Simulation summary

Q: What does CCSD(T)//ωB97X-D3(BJ) give for the gas-phase dissociation GeCl2(OEt) → GeCl2 + OEt (remark: not checked against measurements; a structure keeps a stray imaginary mode)?
A: The ΔE_diss(0 K) is 1.77 eV.

Task: estimate the DLPNO-CCSD(T)/CBS//B3LYP-D4 plus ωB97M-V/SMD solvation result for Ge–Si bond cleavage in GeH₂F-SiH₃ (a cluster model of SiGe) by OH⁻ in aqueous solution (1 M etchant, 3 more waters treated explicitly, associative channel) (remark: this method missed its lab check; no saddle was found, so a constrained structure stands in for it; in ωB97M-V/SMD it lies below a neighboring minimum, so is no barrier from that side).
Answer: G_rel of the 1st TS (forming Ge–O bond, 25 °C, zero at separated reactants) 31.9 kJ mol⁻¹

Q: What does LAK on r2SCAN geometries give for an O atom (bonded to 2 In and 1 Zn; 2.79 Å from the defect) at an O vacancy holding one H (charge -1; as H on metal; the missing O was bonded to 1 In, 1 Ga and 1 Zn; nearest metals Ga at 1.5 Å, In at 1.9 Å, Zn at 2.4 Å, Ga at 3.4 Å and Ga at 3.6 Å) in amorphous oxide with a metal composition of In:Ga:Zn = 2:1:1 (remark: such values missed their lab check; a learned potential made the glass; it may ionize in a larger cell; metals trap two of the electrons, and in HSE06 such forms are almost never as stable as charge +1)?
A: The ¹⁷O quadrupole coupling constant (C_Q) is -3.65 MHz.

Q: What does r2SCAN+rVV10 give for Ti on Ge's site in Ge4SeS3 (space group P-1) (an ordered alloy, on the 2i site with 3 S neighbours at a mean 2.44 Å)?
A: The QTAIM charge of the Ti atom with the defect in the +2 charge state is 1.79 e, the QTAIM charge of the Ti atom with the defect in the +1 charge state is 1.63 e, the QTAIM charge of the Ti atom with the defect in the 0 charge state is 1.45 e and the QTAIM charge of the Ti atom with the defect in the -2 charge state is 1.38 e.

Task: estimate the r²SCAN result for cubic ZnS:Cl (F-43m) with Cl_S on 3.12% of S sites, 8.0×10²⁰ cm⁻³ (neutral dopants on a regular lattice, r2SCAN cell of the dopant-free crystal, SOC off) (remark: the same calculation in HSE06 missed its lab check).
Answer: computed electron-induced band gap change in the pristine host (jellium model, equal carrier density) -0.018 eV

Q: What does PBEsol on HSE06 geometries give for the F–La complex (FO–LaHf) in monoclinic HfO₂ (charge +1, spin 1/2, on the O site with 3 Hf at a mean 2.08 Å, about C1 symmetry, nucleus: Hf with 7 O at 2.01 to 2.32 Å, 2.11 Å from the atom with the most spin) (remark: the isotropic part lacks core polarization)?
A: The ¹⁷⁷Hf isotropic hyperfine parameter a_iso is -15.6 MHz and the axial part (A∥ − A_iso)/2 of the ¹⁷⁷Hf hyperfine tensor is 1.45 MHz.

Q: What does r²SCAN give for AlN (P63mc) with C on 2.78% of the Al sites (1.3×10²¹ cm⁻³) (periodic array of neutral dopants, at the undoped r2SCAN lattice, lowest competing form, site symmetry 3m) (remark: not checked against measurements)?
A: The energy relative to the preferred form with site symmetry m is 0.36 eV, the average distance from C to its nearest neighbors is 1.824 Å, the shortest C nearest-neighbor distance is 1.526 Å, the longest first-neighbour distance around the carbon atom is 2.716 Å, the C offset from the regular lattice position is 0.36 Å and the total magnetic moment per dopant is 1 μB.

Q: What does r2SCAN-D4//ωB97X-D3(BJ) give for WO(CH₃O)Cl₃ + CH₃OH → WO(CH₃O)₂Cl₂ + HCl (gas-phase protonolysis) (remark: the same calculation in ωB97M-V missed its lab check on activation energies)?
A: The enthalpy of activation at 298 K (singlet pathway, from separated reactants) is -21.2 kJ mol⁻¹.